Computed values

We ran AM05 on FePd₃Ni₃Al [P4̄m2, No. 115] and found that its magnetic moment is 0.6 μ_B/atom. When ilmenite TiFeO3 [R-3] (+3% biaxial strain in the (0001) plane, other dimensions held) is calculated with vdW-DF-C09, the magnetic moment is 0.8 μ_B/atom.